Calculated properties

Mg-Hf co-doped wurtzite AlN with 8.33% Mg and 8.33% Hf on the cation sites, ε = -3% (biaxial), (0001) film, Al40Mg4Hf4N48 SQS supercell, collective wurtzite-to-wurtzite inversion via the layered-hexagonal geometry
functional: PBEsol
remark: the same calculation in r2SCAN+rVV10 missed its lab check; real films switch at far lower fields
intrinsic coercive field from the path's steepest slope (forward): 41.3 MV/cm
intrinsic coercive field from the path's steepest slope (backward): 40.5 MV/cm

polar orthorhombic (Pca21) HfO2 with Sn on 6.25% of the cation sites, (111) film at 0% biaxial strain, one quasi-random Hf30Sn2O64 cell, uniform polarization reversal through the tetragonal structure
functional: r2SCAN+rVV10
remark: this method missed its lab check; real films switch at far lower fields
intrinsic coercive field from the path's steepest slope (forward): 21.0 MV/cm
intrinsic coercive field from the path's steepest slope (backward): 20.4 MV/cm

polar Pca2₁ phase of Hf0.75Zr0.25O2 with 6.25 cat.% Si, zero stress, single Hf23Zr7Si2O64 SQS cell, homogeneous polarization switching with polar and spacer layers interchanged
functional: r2SCAN
remark: the same calculation in r2SCAN+rVV10 missed its lab check; real films switch at far lower fields
intrinsic coercive field from the path's steepest slope (forward): 7.4 MV/cm
intrinsic coercive field from the path's steepest slope (backward): 11.4 MV/cm

polar orthorhombic (Pca21) HfO2 with La on 6.25% of the cation sites and Ta on 6.25% of the cation sites, (001) film at +2% biaxial strain, one quasi-random Hf28La2Ta2O64 cell, uniform polarization reversal with oxygen crossing the cation planes, through Pbcm
functional: LDA
remark: the same calculation in r2SCAN+rVV10 missed its lab check; real films switch at far lower fields
intrinsic coercive field from the path's steepest slope (forward): 16.6 MV/cm
intrinsic coercive field from the path's steepest slope (backward): 16.7 MV/cm